Simulation summary

We ran SevenNet-0 (machine-learned potential) on Sc$_{4}$B$_{2}$SbTe (P$\bar{6}$m2, no. 187) and found that its frequency of the lowest Γ-point optical mode (negative values denote imaginary frequencies) is 54.42 cm^-1.
When CaSbN (P21/m) is calculated with PET-OMAD-S (machine-learned potential), the frequency of the lowest Γ-point optical mode (negative values denote imaginary frequencies) is 77.38 cm^-1.
We ran DFT-r2SCAN on PtSiS (Pca21) (at 10 GPa) and found that its frequency of the lowest Γ-point optical mode (negative values denote imaginary frequencies) is 125.1 cm^-1, its ε$_{∞}$ (isotropic average) is 13.01 and its n$_{∞}$ (orientational average) is 3.607.
We ran PET-MAD-S 1.6 (machine-learned potential) on CdLiCsS$_{2}$ (P3m1, no. 156) and found that its frequency of the lowest Γ-point optical mode (negative values denote imaginary frequencies) is 56.24 cm^-1, its average lattice thermal conductivity at 300 K is 1.944 W/(m·K), its κ$_{lat}$ ⊥ c at 300 K is 1.978 W/(m·K), its κ$_{L}$ along the c axis at 300 K is 1.875 W/(m·K) and its isotropic average of the lattice thermal conductivity tensor at 300 K in the absence of isotopic disorder is 1.950 W/(m·K).